Calculated properties

ordered Si₀.₅Ge₀.₅O₂ in C222₁, orthorhombic by GGA-PBEsol → energy of mixing ΔE_mix (reference states: SiO₂ and GeO₂, both in space group P41212) 14.33 meV per atom